{"compound": "Si at the [1-10] Σ19 (331) symmetric tilt GB in fcc Cu", "system": "boundary loaded with 0.9 solute atoms per nm²", "method": "r²SCAN", "remark": "this method missed its lab check", "solute segregation energy from its most stable site in bulk Cu to the most favourable segregation site (negative for exothermic segregation) [eV]": -0.21}
{"compound": "Mg diffusion along the coincidence interface of Cu(111) with N-terminated wurtzite AlN(000-1)", "system": "domain-matched at 13:9 surface unit cells, 13.9° twist, AlN carrying strains of -2.2% and -2.2%", "method": "GGA-PBEsol", "remark": "the same calculation in r2SCAN missed its lab check; an idealized interface; the cell's two interfaces act on each other across the thin layer", "segregation energy from the Cu lattice interior, most stable bulk site as reference (negative = stable segregation) [eV]": -2.01}
{"compound": "Mn diffusion along the coincidence interface of Cu(001) with TiN(001)", "system": "domain-matched at 13:9 surface unit cells, 33.7° twist, TiN carrying strains of 1.5% and 1.5%", "method": "RPBE", "remark": "the same calculation in r2SCAN missed its lab check; an idealized interface", "segregation energy from the Cu lattice interior, most stable bulk site as reference (negative = stable segregation) [eV]": -0.47}
{"compound": "diffusion of Sn along the Cu(111)–Ti(0001) coincidence boundary", "system": "4:3 coincidence cell, rotation angle 30°, Ti strained by -0.6% and -0.6%", "method": "RPBE", "remark": "the same calculation in r2SCAN missed its lab check; an idealized interface", "segregation energy from the Cu lattice interior, most stable bulk site as reference (negative = stable segregation) [eV]": -0.28}
{"compound": "C diffusion along the coincidence interface of Cu(111) with C-terminated 3C-SiC(-1-1-1)", "system": "matched at 13:9 surface cells, rotated by 13.9°, SiC strained by -1.4% and -1.4%", "method": "GGA-PBEsol", "remark": "the same calculation in r2SCAN missed its lab check; an idealized interface", "segregation energy from the Cu lattice interior, most stable bulk site as reference (negative = stable segregation) [eV]": -0.21}
{"compound": "Ga diffusion along the coincidence interface of Cu(111) with β-Si3N4(0001)", "system": "matched at 9:1 surface cells, rotated by 0°, Si3N4 strained by -0.3% and -0.3%", "method": "r²SCAN", "remark": "this method missed its lab check; an idealized interface", "segregation energy from the Cu lattice interior, most stable bulk site as reference (negative = stable segregation) [eV]": -0.15}